According to r2SCAN meta-GGA, a neutral P vacancy in AgCu2PS4 (space group Pmn21) (P-rich) has a formation energy of the unrelaxed defect of 4.75 eV and a total moment difference (final − initial) of 1.1 Bohr magnetons. At the r2SCAN meta-GGA level, a neutral vacant Ti site in NTi2Zn (space group P6_3/mmc) (Ti-rich chemical potentials) shows a formation energy of the unrelaxed defect of 3.90 eV and a total moment difference (final − initial) of 0.0 Bohr magnetons. At the r2SCAN meta-GGA level, a neutral La vacancy in BaLa2In2O7 (space group P42/mnm) (La-rich) shows a formation energy of the unrelaxed defect of 14.86 eV and a total moment difference (final − initial) of 1 Bohr magnetons. At the r2SCAN meta-GGA level, a neutral vacant Pt site in CaLaPt (space group F-43m) (Pt-rich chemical potentials) shows a formation energy of the unrelaxed defect of 3.51 eV and a total moment difference (final − initial) of 0.0 Bohr magnetons. At the r2SCAN meta-GGA level, a neutral Ag vacancy in AgZnPO4 (space group P21/c) (Ag-rich) shows a formation energy of the unrelaxed defect of 1.59 eV. At the r2SCAN meta-GGA level, a neutral vacant O site in In2O6Te (space group P321) (Wyckoff site 6g, x = 0.09, y = 0.21, z = 0.22, oxygen-rich environment) shows a formation energy of the unrelaxed defect of 3.86 eV and a total moment difference (final − initial) of 0.0 Bohr magnetons. According to r2SCAN meta-GGA, a neutral vacant Se site in PRhSe (space group P2_13) (Se-rich chemical potentials) has a formation energy of the unrelaxed defect of 3.94 eV and a total moment difference (final − initial) of 0.0 Bohr magnetons. According to r2SCAN meta-GGA, a neutral Mn vacancy in Heusler Rh2MnGe (space group Fm-3m) (Mn-rich) has a formation energy of the unrelaxed defect of 0.96 eV and a total moment difference (final − initial) of -6.8 Bohr magnetons.